We ran hybrid DFT (HSE06) on F(i) in bixbyite In2O3 (remark: a lower state may be missing; a further charge may be stable; this method missed its lab check) and found that its lowest stable charge is -1 e.

When N(i) in ZnTe (space group F-43m) is calculated with hybrid DFT (HSE06) (remark: a lower state may be missing; a charge may not be stable; this method missed its lab check), the lowest stable charge is -3 e.

When interstitial As in rutile MgF2 (space group P42/mnm) is calculated with r2SCAN with HSE06 band edges (remark: a lower state may be missing), the lowest stable charge is -3 e.

When Ti(i) in zinc-blende AlP (space group F-43m) is calculated with DD-RSH-CAM (remark: a lower state may be missing; a further charge may be stable; this method missed its lab check), the lowest stable charge is 0.00 e.

We ran hybrid DFT (HSE06) on In on Ca's site in CaF2 (space group Fm-3m) (remark: a charge may not be stable; a further charge may be stable; this method missed its lab check) and found that its lowest stable charge is -3 e.

We ran DD-RSH-CAM on Br(S) in molybdenite (MoS2) (space group P63/mmc) (remark: a charge may not be stable; this method missed its lab check) and found that its lowest stable charge is -1 e.

We ran DD-RSH-CAM on Sn(Si) in FeSi-type RuSi (remark: a charge may not be stable; a further charge may be stable; this method missed its lab check) and found that its lowest stable charge is -1 e.

We ran DD-RSH-CAM on Re(Sc) in ScAl7N8 (space group Cm) (alloy with ordered site occupancies) (remark: a charge may not be stable) and found that its lowest stable charge is -2 e.

When interstitial Si in GeAsSe (space group Pnna) is calculated with r2SCAN+rVV10 with HSE06 band edges (remark: a further charge may be stable; a lower state may be missing; the guest may have taken a host atom's site), the lowest stable charge is 0.00 e.

When Cl(Sb) in cubic GaSb is calculated with hybrid DFT (HSE06) (remark: a charge may not be stable; a further charge may be stable), the lowest stable charge is -2 e.

We ran DD-RSH-CAM on B(Si) in beta-Si3N4 (remark: this method missed its lab check) and found that its lowest stable charge is -1 e.

When Co on Al's site in CuAu-ordered GaAlAs2 (space group P-4m2) (an ordered alloy) is calculated with r2SCAN with HSE06 band edges (remark: a further charge may be stable; this method missed its lab check), the lowest stable charge is -1 e.

When C(i) in α-MoTe2 is calculated with DD-RSH-CAM (remark: a lower state may be missing; this method missed its lab check), the lowest stable charge is 0.00 e.

We ran r2SCAN with HSE06 band edges on Ti on Zr's site in HfZrO4 (space group P21) (an ordered alloy) (remark: this method missed its lab check) and found that its lowest stable charge is -2 e.

When Ru on Si's site in Si2ON2 (space group Cmc21) is calculated with hybrid DFT (HSE06) (remark: a further charge may be stable; the carriers may be the host's own; a charge may not be stable), the lowest stable charge is -4 e.

When interstitial Ti in B4C (space group Cm) is calculated with DD-RSH-CAM (remark: a lower state may be missing; this method missed its lab check), the lowest stable charge is -2 e.

When interstitial F in rutile GeO2 (space group P42/mnm) is calculated with hybrid DFT (HSE06) (remark: a lower state may be missing; a further charge may be stable; this method missed its lab check), the lowest stable charge is -1 e.

When Fe(Ge) in zinc-blende GeSi is calculated with hybrid DFT (HSE06) (remark: a further charge may be stable; a charge may not be stable; this method missed its lab check), the lowest stable charge is -2 e.

We ran hybrid DFT (HSE06) on Na(Si) in GeSi3 (space group P-4m2) (ordered alloy, 2g site coordinated by 2 Si and 2 Ge, mean distance 2.38 Å) (remark: a charge may not be stable; this method missed its lab check) and found that its lowest stable charge is -2 e.

When Ce(Si) in alpha-quartz SiO2 (space group P3221) is calculated with r2SCAN with HSE06 band edges (remark: not checked against measurements), the lowest stable charge is -1 e.

We ran hybrid DFT (HSE06) on N on O's site in wurtzite BeO (space group P63mc) (remark: not checked against measurements) and found that its lowest stable charge is -1 e.

When Pb(W) in 2H-WSe2 is calculated with r2SCAN+rVV10 with HSE06 band edges, the lowest stable charge is -2 e.

We ran DD-RSH-CAM on F(i) in C-type Y2O3 (remark: a lower state may be missing; a further charge may be stable; this method missed its lab check) and found that its lowest stable charge is -1 e.

We ran DD-RSH-CAM on As on Zn's site in zinc-blende ZnSe (space group F-43m) and found that its lowest stable charge is -1 e.

We ran hybrid DFT (HSE06) on Mo on B's site in Al7BN8 (space group Cm) (an ordered alloy) (remark: a charge may not be stable; the carriers may be the host's own) and found that its lowest stable charge is -3 e.

When Ta(Ge) in rhombohedral GeTe is calculated with hybrid DFT (HSE06) (remark: a further charge may be stable; this method missed its lab check), the lowest stable charge is 0.00 e.

We ran DD-RSH-CAM on interstitial C in α-AlF3 (space group R-3c) (remark: a lower state may be missing; a further charge may be stable; this method missed its lab check) and found that its lowest stable charge is -2 e.

We ran DD-RSH-CAM on As(Ba) in tetragonal perovskite BaTiO3 (remark: the perfect host is probably unstable at 0 K; a further charge may be stable) and found that its lowest stable charge is 0.00 e.

When Pt(Ta) in B-Ta2O5 is calculated with r2SCAN with HSE06 band edges (remark: a further charge may be stable), the lowest stable charge is -3 e.

When In(Sn) in rutile SnO2 is calculated with hybrid DFT (HSE06) (remark: a lower state may be missing; a further charge may be stable; not checked against measurements), the lowest stable charge is -1 e.

We ran hybrid DFT (HSE06) on Pd(Ti) in rutile TiO2 (remark: a further charge may be stable; a charge may not be stable; a lower state may be missing) and found that its lowest stable charge is -4 e.

We ran r2SCAN with HSE06 band edges on Co(Al) in YAl3N4 (space group Cm) (alloy with ordered site occupancy, 2a crystallographic site with 4 adjacent nitrogen atoms, 1.96 Å away on average) (remark: a charge may not be stable; this method missed its lab check) and found that its lowest stable charge is -2 e.